Q: What does SevenNet-0 (machine-learned potential) give for In₃Al₂SbTe₆ (space group C2/m)?
A: The formation energy is -0.28 eV/atom.

Task: estimate the HISS result for YZrTe (space group P4/nmm).
Answer: computed band gap 0.00 eV